Calculated properties

HSEsol gives Hf3TeSe2H3I3 (Cm) (remark: doubtful: it includes the strain energy of another functional's geometry) a ΔH_mix relative to HfTeHI (R3m) and HfSeHI (R3m) of 1.253 meV/atom.